DFT results

Compound & Case & Functional & Remark & ΔG$_{ads}$ (harmonic approximation, 200 °C, 10 Pa) [eV] & ΔG$_{ads}$ (harmonic approximation, 300 °C, 10 Pa) [eV] & ΔG$_{ads}$ (harmonic approximation, 400 °C, 10 Pa) [eV] \\
\hline
CH3CHCH2 adsorbed on Si-terminated hexagonal MoSi2(10-11) & - & rev-vdW-DF2 & this method missed its lab check on binding energies & -0.04 & 0.23 & 0.51 \\
Ru(tmm)(CO)3 adsorbed on Ru(10-11) & tmm: trimethylenemethane & rev-vdW-DF2 & this method missed its lab check on binding energies & -2.90 & -2.59 & -2.28 \\
Mo(110) with adsorbed SiBr$_{2}$ & - & r2SCAN+rVV10//rev-vdW-DF2 & the same calculation in rev-vdW-DF2 missed its lab check on binding energies; some starts fell apart, so it may be short-lived & -2.44 & -2.19 & -1.93 \\